Calculated properties

an O vacancy near the interface of SiO2 on Si(001) (1.1 Å into the amorphous SiO2 from interface 1) was studied in HSE06 hybrid DFT (remark: one site in one model; a metastable level; this method missed its lab check), where its thermodynamic transition level ε(+2/+1) relative to the Si valence band maximum equals 0.57 eV.